{"formula": "Nb3S4", "sg": "P6_3/m", "case": "P(S) (6-fold site), 1 in 16", "xc": "r2SCAN", "substitution energy [eV]": 0.65}
{"formula": "Ta3WMo", "sg": "C2/m", "xc": "SevenNet-0 (machine-learned potential)", "shear modulus (Hill average) [GPa]": 42.71, "Young's modulus (Hill average) [GPa]": 121.0, "Poisson's ratio (Hill average)": 0.417, "longitudinal speed of sound in a polycrystal [km/s]": 4.347, "transverse speed of sound in a polycrystal [km/s]": 1.642, "elastic Debye temperature [K]": 214.7}
{"formula": "Ge-III", "case": "Li(Ge) (site 1 of 2), 1 in 48", "xc": "HSE06", "substitution energy [eV]": 1.53}
{"formula": "YbPt2B", "sg": "P6_222", "case": "(11-20) surface, 6.2 Å film", "xc": "PBEsol", "surface energy [J/m2]": 1.86}
{"formula": "BiSbV2O8", "sg": "I-4", "xc": "TM", "volume [Å³/atom]": 12.3}
{"formula": "MnN", "sg": "Fm-3m", "case": "Br substituting for N, 1 in 16", "xc": "r2SCAN", "remark": "not the ground state; doubtful: it includes the strain energy of another functional's geometry", "substitution energy [eV]": 4.69}
{"formula": "Bi2O2ClBr", "case": "sheet, under -2% of biaxial strain in its plane", "xc": "MS2", "electron affinity [eV]": 4.37}
{"formula": "Zr3Nb2N5", "sg": "C2/m", "xc": "HSE12", "density of states within about 0.2 eV of the Fermi level [states/eV per atom]": 0.233}
{"formula": "CaRuCuSi2", "case": "(100) film, about 8 Å thick, with La for the outermost Ca", "xc": "HSE12s", "remark": "doubtful", "density of states within about 0.2 eV of the Fermi level [states/eV per atom]": 0.353}
{"formula": "SiSe2", "sg": "P-4m2", "case": "nanosheet, 3 layers", "xc": "HSE06+D3", "electron effective mass [m_e]": 0.24}
{"formula": "Mg3Zn2In", "sg": "P4/mmm", "case": "(110) surface, 9.2 Å film", "xc": "r²SCAN+SOC", "remark": "doubtful", "density of states within about 0.2 eV of the Fermi level [states/eV per atom]": 0.443}
{"formula": "SrAuAg", "sg": "Pnma", "case": "(110) surface, 7.9 Å film", "xc": "PBEsol", "work function [eV]": 3.40}
{"formula": "ZrAu2Ga", "sg": "Fm-3m", "case": "(110) surface, 7.0 Å film", "xc": "HSE06", "theoretical band gap [eV]": 0.00}
{"formula": "ilmenite-type ZnGeO3", "case": "Ag(Ge), 1 in 8", "xc": "LDA", "net spin moment of the cell [μB]": 0.999, "largest spin moment on one atom [μB]": 0.324}
{"formula": "SrCa2N2", "sg": "P-3m1", "xc": "PBEsol", "hole mass (harmonic mean over directions) [m_e]": 1.427, "shear modulus (Hill average) [GPa]": 30.37, "Young's modulus (Hill average) [GPa]": 79.49, "elastic constant C11 [GPa]": 127.0, "elastic constant C12 [GPa]": 53.71}
{"formula": "InBiTe", "sg": "Pnma", "case": "Sb(Te), 1 in 8", "xc": "r2SCAN", "remark": "doubtful", "net spin moment of the cell [μB]": 0.333, "largest spin moment on one atom [μB]": 0.070}
{"formula": "BeZn3S2Se2", "sg": "R3m", "xc": "SevenNet-0 (machine-learned potential)", "lowest optical phonon at the zone centre (negative if imaginary) [cm⁻¹]": 51.25}
{"formula": "Mn2FeSn3", "sg": "Cmmm", "case": "Cd(Sn) (site 1 of 2), 1 in 18", "xc": "MACE-MPA-0 (machine-learned potential)", "substitution energy [eV]": 0.98}
{"formula": "Hf2SiGeO8", "sg": "I-4m2", "xc": "LDA", "volume [Å³/atom]": 11.0}
{"formula": "InCrO3", "sg": "R-3", "xc": "HSE06", "volume [Å³/atom]": 11.1}
{"formula": "EuCrO3", "case": "(001) slab, about 8 Å thick", "xc": "HSE06", "remark": "not the ground state", "largest spin moment on one atom [μB]": 6.101}
{"formula": "HfNb2Mo8", "sg": "C2/m", "case": "(001) surface, 20.6 Å film", "xc": "HSE06", "work function [eV]": 3.65}
{"formula": "CoPd2Ni5", "sg": "Immm", "case": "(001) surface, 15.0 Å film", "xc": "BEEF-vdW", "density of states within about 0.2 eV of the Fermi level [states/eV per atom]": 1.371, "spin polarisation near the Fermi level [%]": -74.52, "largest spin moment on one atom [μB]": 1.729}
{"formula": "Ga2PAs", "sg": "Pm", "case": "Sn(P) (site 1 of 4), 1 in 8", "xc": "PET-OMat-S (machine-learned potential)", "substitution energy [eV]": 1.74}
{"formula": "LiFeSi2O6", "sg": "C2/c", "case": "Ge substituting for Fe, 1 in 4", "xc": "r2SCAN", "remark": "not the ground state; doubtful: two programs disagree under PBEsol", "substitution energy [eV]": 0.28}
{"formula": "V3Ir5", "sg": "Amm2", "xc": "HSE06", "theoretical band gap [eV]": 0.00}
{"formula": "NaLiBe2As2", "sg": "P-3m1", "case": "(11-20) surface, 7.6 Å film", "xc": "TASK", "theoretical smallest direct gap [eV]": 2.288}
{"formula": "GaAlSe3", "sg": "C2/m", "xc": "PBEsol+D3(BJ)", "theoretical smallest direct gap [eV]": 1.485}
{"formula": "BaV2F6", "sg": "P-31m", "case": "neutral H(i), 27-atom cell", "xc": "SCAN+rVV10", "remark": "not the ground state", "net spin moment of the cell [μB]": 17, "largest spin moment on one atom [μB]": 2.582}
{"formula": "VB3", "sg": "C2/m", "xc": "PBEsol", "formation energy [eV/atom]": -0.57}
{"formula": "In2AlBSb4", "sg": "Pmm2", "case": "Be(B), 1 in 4", "xc": "HSE06", "theoretical widest gap near the Fermi level [eV]": 0.655, "theoretical gap between filled and empty levels [eV]": 0.000}
{"formula": "Yb2CdS4", "sg": "I41/amd", "xc": "SCAN+rVV10", "density of states within about 0.4 eV of the Fermi level [states/eV per atom]": 0.000}